First-principles data

formula & symmetry & method & result \\
\hline
Pb₃ZrS₂ & P3̄m1 & r2SCAN & density 8.00 g/cm³; cohesive energy 4.22 eV/atom; states at Fermi level 0.465 per eV per atom \\
CaCoPH & P4/nmm & r2SCAN & density 3.91 g/cm³; energy above competing phases -20 meV/atom; cohesive energy 3.96 eV/atom; states at Fermi level 0.25 per eV per atom \\
Pb₂S₆O₆(SO₄) & C2 & PBE & density 3.53 g/cm³; energy above competing phases 36 meV/atom; cohesive energy 4.12 eV/atom \\
La2InSn2 & Immm & r2SCAN & density 6.91 g/cm³; energy above competing phases 53 meV/atom; cohesive energy 4.12 eV/atom; states at Fermi level 0.65 per eV per atom \\